| Crystal | Space group | Functional | Result |
|---|---|---|---|
| Zn₂MgBi₃O₈ | P1̄ | DFT-r2SCAN | ρλ figure of merit along the worst transport axis 142 ×10⁻¹⁶ Ω m²; current spin polarization -15 % |
| RuSc₂Si₂ | P4/mbm | DFT-r2SCAN | ρλ figure of merit along the worst transport axis 28.0 ×10⁻¹⁶ Ω m² |
| GaPtU | P6̄2m | DFT-r2SCAN | ρλ figure of merit along the worst transport axis 63.8 ×10⁻¹⁶ Ω m² |
| Al₃ZnAg₄La₂ | P4̄m2 | DFT-r2SCAN | ρλ figure of merit along the worst transport axis 21.7 ×10⁻¹⁶ Ω m² |